Computed values

Within PBE, the (010) surface of Sn2SiGe3 (space group Cm) (4.2 Å film, hydrogen-capped) is found to have an electron affinity χ of 2.8 eV.
ordered Hf₀.₅Ti₀.₅N (space group P-3m1, No. 164) was studied in LDA (remark: doubtful: it includes the strain energy of another functional's geometry), where its ΔHf equals -1.8 eV atom⁻¹.
Within PBE+D3(BJ), Te substituting for Se (site 1 of 2) in In3GaSe2S2 (space group P3m1) (1 in 8) is found to have an a-axis lattice constant of 3.898 Å, a unit-cell edge length c of 16.42 Å, an average distance from the dopant site to its 3 nearest neighbors of 2.786 Å and a relative change in volume per atom of 1.510 %.
Within LDA, the (11-20) surface of MgZnSe2 (space group P3m1) (8.2 Å film) is found to have an ionization potential of 6.3 eV.
The (100) surface plane of titanium palladium silicide TiPdSi₂ (space group Pmn2₁, No. 31) (slab thickness = 5.9 Å) was studied in PW91, where its vacuum work function equals 4.6 eV.
The (11-20) surface plane of indium aluminum phosphide InAl₂P₃ (space group P3m1, No. 156) (slab thickness = 5.9 Å) was studied in PBEsol, where its electron affinity χ equals 5.0 eV.
A neutral ruthenium-on-bismuth antisite in bismuth ruthenium oxide BiRuO₃ (space group R3c, No. 161) (30-atom simulation cell, with respect to the elemental phases) was studied in PBE, where its E_form equals 1.9 eV.
The (110) surface of WMoN (space group I41md) (4.5 Å film) was studied in PBE, where its surface energy σ equals 2.8 J m⁻².
Phosphorus on the sulfur site in a sheet of MoSTe (x_P = 25%) was studied in PBE (remark: doubtful), where its vacuum work function equals 4.3 eV.
LaOBiS2 (space group P4/nmm) was studied in LDA, where its ΔHf equals -1.9 eV atom⁻¹.
Within r2SCAN, the (110) surface plane of CoNiGeSi (space group Pmm2, No. 25) (slab thickness = 8.9 Å) is found to have a near-Fermi-level density of states (DOS, window half-width ≈ 0.2 eV) of 0.588 states/eV per atom.
Within vdW-DF-C09, the (100) surface plane of ordered Hf₀.₅Zr₀.₅O₂ (space group I-4m2, No. 119) (slab thickness = 4.0 Å) (remark: doubtful: it includes the strain energy of another functional's geometry) is found to have a surface energy σ of 1.1 J m⁻².